Calculated properties

r2SCAN+rVV10 run on orthorhombic Ba2AsS3Br (Pnma) finished: volume = 28.5 Å³ per atom
r2SCAN+rVV10 run on monoclinic LaSnBr5 (P2_1/m) finished: volume = 33.1 Å³ per atom
r2SCAN meta-GGA run on hexagonal BaPt5 (P6/mmm) finished: volume = 19.4 Å³ per atom
r2SCAN meta-GGA run on ScHfRh4Si2 (Amm2) finished: volume = 15.0 Å³ per atom